r2SCAN meta-GGA predicts that SrMgRh2Ga2 [P-3m1] has a real permittivity ε′ at 633 nm of -5.3 and an imaginary part of the dielectric function at 633 nm of 16.
r²SCAN+U+rVV10 gives Rb3VCl7 [P4/mbm] a saturation magnetic polarisation Js of 0.037 T.
r2SCAN meta-GGA gives RbK2PuO5 (rubidium potassium plutonium oxide) [Immm, #71] an E_above_hull of 0.0 meV/atom, a cohesive energy of 4.49 eV atom⁻¹, a D_calc of 4.90 g/cc and a formation energy with SOC of -2.343 eV atom⁻¹.
r²SCAN+U predicts that CoSbF5 [C2/c, #15] has a largest spin magnetic moment in an atom-centered sphere of 2.61 μ_B, a mean spin-splitting energy over the uppermost 1 eV of the occupied bands of 0.042 eV, a mean spin splitting ⟨ΔEs⟩ of the empty bands (lowest 1 eV) of 0.042 eV and an altermagnetic stabilisation energy, min E_other − min EAM of 0.1 meV per magnetic atom.
HSE06 hybrid DFT predicts that ordered Hg0.2Cd0.8Se [P3m1, #156] has a computed minimum direct band gap of 0.94 eV, a computed fundamental gap including spin–orbit effects of 0.82 eV and a computed direct gap Eg,dir with spin-orbit coupling included of 0.82 eV.
r2SCAN meta-GGA predicts that intermetallic CaAg2Sn [Pmmn, #59] has an Ag 4d orbital occupancy per atom of 9.9, a centroid of the occupied Ag 4d PDOS (EF = 0) of -5.22 eV, a Sn 5s orbital occupancy per atom of 1.6, a centroid of the occupied Sn 5s PDOS (EF = 0) of -7.55 eV, a Sn 5p orbital occupancy per atom of 3.8 and a centroid of the occupied Sn 5p PDOS (EF = 0) of -2.44 eV.
r2SCAN meta-GGA gives BaCaLaBiO6 [P-1, #2] a hole mass 7° off the ab-plane normal of 1.4 m₀, a hole effective mass along a direction 12° from [1−10] of 3.1 m₀ and a hole effective mass along a direction 11° from [110] of 6.5 m₀.
r2SCAN meta-GGA predicts that BaTeF6 [P21/c, #14] has an n-type DOS effective mass of 5.9 m₀, an effective density of states in the conduction band at 300 K of 3.6e+20 cm⁻³, a CB1–CB2 separation of 0.00 eV, a hole eff. mass of 3.4 m₀, a hole DOS mass mdh of 3.7 m₀ and an effective density of states for holes at T = 300 K of 1.8e+20 cm⁻³.
r2SCAN meta-GGA gives intermetallic MnPtAu6 [C2/m, #12] a saturation magnetic polarisation Js of 0.38 T and a P(EF) of -16 %.
r2SCAN meta-GGA predicts that intermetallic Mn2IrPt9 [P4/mmm, #123] (remark: metallic, and in good metals electrons carry most of the heat) has a bulk-to-shear modulus ratio of 2.67, a longitudinal sound velocity of 4.39 km s⁻¹, a transverse elastic wave velocity vt of 2.20 km s⁻¹, an average sound velocity of 2.46 km s⁻¹, a T_Debye of 297 K and a minimum lattice thermal conductivity of 0.80 W m-1 K-1.
r2SCAN meta-GGA gives intermetallic CrFe2Pt8 [C2/m, #12] a mean Cr Bader volume of 9.6 Å³, a mean Fe Bader volume of 9.6 Å³ and a mean Pt Bader volume of 16.7 Å³.
r2SCAN meta-GGA gives HfPd9Sb2 [P4/mmm] a Sb 5p orbital occupancy per atom of 3.1 and a centroid of the occupied Sb 5p PDOS (EF = 0) of -4.87 eV.
r2SCAN meta-GGA predicts that intermetallic Er2Pt [Pnma, #62] has an elastic constant C44 of 27.9 GPa, an elastic constant C55 of 16.1 GPa and an elastic constant C66 of 35.7 GPa.
r²SCAN+rVV10 predicts that V2Te9 (vanadium telluride) [C2/c, #15] has a conduction-band effective mass of 0.69 m₀.
r2SCAN meta-GGA predicts that Y4GaGe3 (yttrium gallium germanide) [Pmm2, #25] has a plasma frequency ωp of 3.50 eV, a square root of the mean-square Fermi velocity of 4.59 ×10⁵ m/s, a resistivity–mean free path product (ρλ) of 19.0 ×10⁻¹⁶ Ω m², a lowest Drude plasma frequency of 1.87 eV, a plasma frequency along the direction where it is highest of 5.15 eV and a product of bulk resistivity and mean free path (ρ0λ) along the optimal axis of 8.65 ×10⁻¹⁶ Ω m².
r2SCAN meta-GGA predicts that intermetallic La3Cu2In3 [P-62m, #189] has a width of the photon-energy range with hyperbolic dispersion of 0.00 eV and a ⟨ε2^inter⟩ (800–2500 nm) of 43.